Within HSE06, AuMn₄C₂As (space group P6̄m2, No. 187) is found to have a near-EF spin polarization of 33.99 % and a maximum spin magnetic moment on a single atom of 3.761 μ_B.

A freestanding sheet of InSe (-0.8% uniaxial strain along the shortest lattice vector) was studied in r2SCAN, where its E_strain equals 0.405 meV/atom and its uniaxial stress (tension positive) equals -0.440 N/m.